Simulation summary

Task: estimate the DFT (r2SCAN) result for Na3MgF5 [P6_3/mcm].
Answer: net moment 0.00 μB per atom

Task: estimate the r2SCAN+U result for FeO2 [P42/mnm].
Answer: net moment 0.00 μB per atom

Task: estimate the r2SCAN+U+rVV10 result for MnVBr6 [C2] (remark: the magnetic order is undecided).
Answer: net moment 0.75 μB per atom

Task: estimate the r2SCAN+U result for KCr2F6 [Fdd2] (remark: the magnetic order is undecided).
Answer: net moment 0.78 μB per atom

Task: estimate the r2SCAN+rVV10 result for AgGaI4 [P-42c].
Answer: net moment 0.00 μB per atom

Q: What does r2SCAN+rVV10 give for RbScSe2 [R-3m]?
A: The net moment is 0.00 μB per atom.

Task: estimate the hybrid DFT (HSE06) result for ZrTeI2 [C2/m].
Answer: net moment 0.00 μB per atom

Task: estimate the DFT (PBEsol) result for Co3NiBeB3 [P21/m].
Answer: net moment 0.00 μB per atom

Q: What does DFT (r2SCAN) give for U2Be [P6/mmm]?
A: The net moment is 0.00 μB per atom.

Q: What does DFT (PBE) give for Cs2NaEuBr6 [Fm-3m]?
A: The net moment is 0.60 μB per atom.

Task: estimate the DFT (r2SCAN) result for La2V2O3Te2 [I4/mmm].
Answer: net moment 0.00 μB per atom

Q: What does DFT (r2SCAN) give for LaAuAl [P-62m]?
A: The net moment is 0.00 μB per atom.

Q: What does r2SCAN+U give for Ni2F5 [C222_1]?
A: The net moment is 0.00 μB per atom.

Task: estimate the DFT (r2SCAN) result for CaLuRu2B4 [P2_1/m].
Answer: net moment 0.00 μB per atom

Task: estimate the DFT (r2SCAN) result for YbMgNiH4 [P2_13].
Answer: net moment 0.00 μB per atom

Q: What does DFT (r2SCAN) give for BeGaAsTe [P1]?
A: The net moment is 0.00 μB per atom.

Q: What does DFT (r2SCAN) give for Co2RhPt2 [P4_12_12]?
A: The net moment is 1.23 μB per atom.

Q: What does DFT (r2SCAN) give for Cs2GaAlH6 [C2/m]?
A: The net moment is 0.00 μB per atom.

Task: estimate the DFT (r2SCAN) result for NpOs2Al [Fm-3m].
Answer: net moment 0.69 μB per atom

Q: What does r2SCAN+rVV10 give for MnSnF8 [Cmmm]?
A: The net moment is 0.00 μB per atom.

Task: estimate the r2SCAN+rVV10 result for Cs2TlTaS4 [Aem2].
Answer: net moment 0.00 μB per atom

Q: What does DFT (r2SCAN) give for MnCu3 [P63/mmc]?
A: The net moment is 0.00 μB per atom.

Task: estimate the DFT (PBE) result for Ti3V2Ir2Si [P-4m2].
Answer: net moment 0.48 μB per atom

Q: What does r2SCAN+rVV10 give for LiY2CuTe4 [P3m1]?
A: The net moment is 0.00 μB per atom.

Q: What does DFT (r2SCAN) give for EuPdIn4 [Cmcm]?
A: The net moment is 0.00 μB per atom.

Task: estimate the r2SCANh result for SrLa2Al2O7 [I4mm].
Answer: net moment 0.00 μB per atom

Task: estimate the r2SCAN+rVV10 result for Sr2Ni5O12 [C2/m].
Answer: net moment 0.00 μB per atom

Q: What does r2SCAN+U give for Lu2MnFeO6 [P21/c] (remark: the magnetic order is undecided)?
A: The net moment is 0.40 μB per atom.

Task: estimate the r2SCAN+rVV10 result for NaTcAs [P4/nmm] (remark: the magnetic order is undecided).
Answer: net moment 0.00 μB per atom

Q: What does DFT (r2SCAN) give for LiSrScF6 [P321]?
A: The net moment is 0.00 μB per atom.

Q: What does r2SCAN+U give for Tl2MgNiF6 [P4/mmm]?
A: The net moment is 0.00 μB per atom.

Q: What does r2SCAN+rVV10 give for V2FeBeP2 [Pccm]?
A: The net moment is 0.00 μB per atom.